DFT results

With r2SCAN, we obtain for monoclinic Ca₃TaO₆ in C2/m, No. 12 a DOS within ~0.2 eV of EF of 0.957 states/eV per atom.
Calculations on rhombohedral Ga₄BNP₄ in R3m, No. 160 with MACE-MPA-0 (machine-learned potential) (remark: without LO-TO splitting) yield a highest phonon wavenumber at q = 0 (without LO–TO splitting) of 503 cm⁻¹.
With r2SCAN, we obtain for monoclinic SrBiO₃ ((010) biaxial strain, ε = -1.5%) a largest Bi–ligand distance in the first coordination shell of 2.332 Å and an out-of-plane strain normal to (010) of 1.282 %.
With r2SCAN, we obtain for tetragonal ordered Cd₀.₂₅Hg₀.₇₅Te in I4̄2m, No. 121 ((100) biaxial strain, ε = +1%) a V/N of 36 Å3/atom.
With PET-MAD-S 1.6 (machine-learned potential), we obtain for Cd3ZnS2Te2 in Pmm2 a bulk elastic modulus of 50 GPa.
Calculations on rhombohedral TiSnPtTe₆ in R3, No. 146 with LDA yield a DOS within ~0.2 eV of EF of 0.686 states/eV per atom.
Calculations on double perovskite NaLa₂TaO₆ ((100) biaxial strain, ε = +0.8%) with r2SCAN yield a ΔE vs. the undeformed cell of 0.997 meV per atom and a half-trace of the in-plane stress tensor (compression negative) of 1.598 GPa.
With r2SCAN, we obtain for orthorhombic Zn₂CdO₃ in Cmc2₁, No. 36 a calculated band gap of 0.7 eV.
Calculations on orthorhombic Ba₄YSbO₈ in Cmmm, No. 65 with vdW-DF-C09 yield an electron effective mass m* of 0.40 m₀.
Calculations on hexagonal Co₂Ge in P6₃/mmc, No. 194 with LDA yield a DOS within ~0.2 eV of EF of 1.088 states/eV per atom.
With BEEF-vdW, we obtain for NaAuSe in Cmcm a polycrystalline shear wave velocity of 1.074 km s⁻¹ and an elastic Debye temperature θD of 120.0 K.
With LDA, we obtain for monoclinic ordered Mg₀.₂₅Hg₀.₇₅Se in Pc, No. 7 a calculated band gap of 0.0 eV.
With r2SCAN, we obtain for monoclinic Au₃Cu₇ in C2/m, No. 12 an elastic Debye temperature θD of 265.5 K.
Calculations on tetragonal ordered PbSe₀.₈Te₀.₂ in I4/mmm, No. 139 with r2SCAN yield a V/N of 31 Å3/atom.
With SevenNet-l3i5 (machine-learned potential), we obtain for monoclinic Ba₃Ga₄Si₂ in C2/m, No. 12 a V/N of 28 Å3/atom.
Calculations on MnCo15 in Pm-3m with PBEsol yield a formation energy of 0.1 eV per atom.